1. Zn3O2(OH)2 in P-3m1: r2SCAN meta-GGA magnetization M 0.00 μB per atom
2. Bi$_{2}$NbO$_{8}$As in I$\bar{4}$: r2SCAN meta-GGA magnetization M 0.00 μB per atom